DFT (r2SCAN) predicts that La$_6$Cu$_3$Ni in #38 (uniaxial strain ∥ [010]: +1%, transverse dimensions constant) has a frequency of the lowest Γ-point optical mode (negative values denote imaginary frequencies) of -34.14 cm⁻¹.

hybrid DFT (HSE06) gives Ga$_5$AlAs$_6$ in #157 (remark: doubtful: it includes the strain energy of another functional's geometry) an enthalpy of formation of -0.5 eV/atom.

DFT (r2SCAN) gives Be$_2$Mg$_2$STe$_3$ in #115 a volume of 25 Å^3/atom.

DFT-PBEsol gives α-Li$_3$Sb an enthalpy of formation of -0.6 eV/atom.

optB88-vdW predicts that PtGeSi in #44 has a volume of 18 Å^3/atom.

DFT-PBEsol gives CaO$_2$ in #15 (ε_[010] = +1%, uniaxial) a strain energy E$_s$ of 0.490 meV per atom and an applied uniaxial stress (σ > 0 for tension) of 1.296 GPa.

DFT-PBEsol predicts that CaScPt$_2$Ga$_2$ in #164 has an elastic stiffness coefficient c$_{33}$ of 76.35 GPa, an elastic stiffness coefficient c$_{44}$ of 27.56 GPa, a directionally averaged bare plasma frequency of 5.012 eV, an in-plane Drude plasma frequency of 5.442 eV, a Drude plasma energy ħω_p along the c axis of 4.018 eV and a ρ$_{0λ}$ averaged over transport directions of 11.43 10⁻¹⁶ Ω m².

HSE06+D3(BJ) gives ZnTlF$_6$ in #2 an enthalpy of formation of -1.7 eV/atom.